At the MEAM (force field) level, MnFe2Co8Ni (Cmm2) shows a shear modulus (Hill average) of 79.08 GPa, a Young's modulus (Hill average) of 209.3 GPa, a Poisson's ratio (Hill average) of 0.324, a longitudinal speed of sound in a polycrystal of 5.956 km/s, a transverse speed of sound in a polycrystal of 3.042 km/s and an elastic Debye temperature of 452.4 K.